DFT results

rutile tin dioxide (No. 136), vanadium at the tin position, spin magnetic moments of 1 and 0 μB in charge states +2 and +1, respectively by DD-r2SCAN (remark: such values missed their lab check) -> effective phonon energy (charge +2, along the +2/+1 configuration coordinate) 27 meV, relaxation energy (charge +1, from the geometry of charge +2) 1.35 eV, Huang Rhys factor (charge +1, from the geometry of charge +2) 44, effective phonon energy (charge +1, along the +2/+1 configuration coordinate) 27 meV, emission width at 0 K (electron capture at charge +2) 0.50 eV